Computed values

transition-state theory on HSE06-D3(BJ)//r2SCAN+rVV10 gives the reaction O-H* + HfCl4 → O-HfCl3* + HCl at a full inhibitor layer of butylamine (bound by BuNH2 + OH* → C4H10N* + H2O; 4.2 per nm²) on a-HfO2 with a surface OH coverage of 6.7 per nm² (1.19 nm² supercell, gas pressure 10 Pa) (remark: not checked against measurements; from a constrained structure, not a true saddle; one patch of a glass that a learned potential made; the top may be a constrained point on the way into the layer; with estimated vibrations) a log10 of the net rate per site in s⁻¹ at 150 °C, ignoring competing reactions of 4.1, a log10 of the net rate per site in s⁻¹ at 250 °C, ignoring competing reactions of 3.5 and a log10 of the net rate per site in s⁻¹ at 350 °C, ignoring competing reactions of 2.9.
transition-state theory on optB88-vdW//r2SCAN+rVV10 gives the reaction F* + HfCp(NMe2)3 → NMe2* + Hf(C5H5)F(NMe2)2 (HfCp(NMe2)3 = (cyclopentadienyl)tris(dimethylamido)hafnium) on TiN(111), with a full layer of F in the places of the next N (0.93 nm² cell, gas at 10 Pa) (remark: r2SCAN+rVV10 missed its lab check on sticking probabilities; a lower path may exist; a structure isn't fully relaxed; crowded by its periodic images) a log10 of the net rate per site in s⁻¹ at 150 °C, ignoring competing reactions of -26.3, a log10 of the net rate per site in s⁻¹ at 250 °C, ignoring competing reactions of -22.4, a log10 of the net rate per site in s⁻¹ at 350 °C, ignoring competing reactions of -19.7 and a log10 of the net rate per site in s⁻¹ at 450 °C, ignoring competing reactions of -17.7.
transition-state theory on rev-vdW-DF2//r2SCAN+rVV10 predicts that the reaction O-H* + MoO2Cl2 → O-MoO2Cl* + HCl at a full inhibitor layer of (dimethylamino)dimethyl(octyl)silane (bound by SiMe2(nOct)(NMe2) + H* → SiC10H23* + C2H7N; 2.8 per nm²), less one molecule per cell, on a-SiO2 with a surface OH coverage of 4.1 per nm² (1.45 nm² supercell, gas pressure 10 Pa) (remark: not checked against measurements; one patch of a glass that a learned potential made; the reference layer relaxed to a lower form; the slab has a lower form; with estimated vibrations) has a log10 of the net rate per site in s⁻¹ at 250 °C, ignoring competing reactions of -4.9, a log10 of the net rate per site in s⁻¹ at 400 °C, ignoring competing reactions of -4.1 and a log10 of the net rate per site in s⁻¹ at 550 °C, ignoring competing reactions of -3.6.
transition-state theory on optB88-vdW//r2SCAN+rVV10 predicts that the reaction Hf(NMe2)4 → C8H23HfN4* + H* (by C-H scission; Hf(NMe2)4 = tetrakis(dimethylamido)hafnium) at a full inhibitor layer of butyltrihydroxysilane (bound by Si(nBu)(OH)3 → SiC4H11O3* + ½ H2; 5.4 per nm²), less one molecule per cell, on bare tungsten(110) (1.48 nm² supercell, gas pressure 10 Pa) (remark: not checked against measurements; from a constrained structure, not a true saddle; the final products' energy is unknown; the reference layer relaxed to a lower form; with estimated vibrations) has a log10 of the net rate per site in s⁻¹ at 150 °C, ignoring competing reactions of -60.0, a log10 of the net rate per site in s⁻¹ at 250 °C, ignoring competing reactions of -49.8 and a log10 of the net rate per site in s⁻¹ at 350 °C, ignoring competing reactions of -42.9.
transition-state theory on r2SCAN+rVV10 gives the reaction RuO4 → RuO3* + O* at a full inhibitor layer of benzenethiol (bound by PhSH → C6H5S* + ½ H2; 1.9 per nm²) on bare Ru(0001) (1.57 nm² cell, gas at 10 Pa) (remark: not checked against measurements; an unconfirmed saddle; the inhibitors move aside, over an unknown barrier; with estimated vibrations) a log10 of the net rate per site in s⁻¹ at 150 °C, ignoring competing reactions of 4.3, a log10 of the net rate per site in s⁻¹ at 250 °C, ignoring competing reactions of 4.3 and a log10 of the net rate per site in s⁻¹ at 350 °C, ignoring competing reactions of 4.2.
transition-state theory on r2SCAN+rVV10 predicts that the reaction HfCp2Me2 → Hf(C5H5)2Me* + Me* (HfCp2Me2 = bis(cyclopentadienyl)dimethylhafnium) at a full inhibitor layer of acetic acid (bound by AcOH → C2H3O2* + ½ H2; 6.7 per nm²), less one molecule per cell, on bare Cu(111) (1.48 nm² cell, gas at 10 Pa) (remark: not checked against measurements; an unconfirmed saddle; the inhibitors move aside, over an unknown barrier; the product can fall back, so it assumes a further step that takes 1 s; with estimated vibrations) has a log10 of the net rate per site in s⁻¹ at 150 °C, ignoring competing reactions of -21.7, a log10 of the net rate per site in s⁻¹ at 250 °C, ignoring competing reactions of -20.3 and a log10 of the net rate per site in s⁻¹ at 350 °C, ignoring competing reactions of -19.3.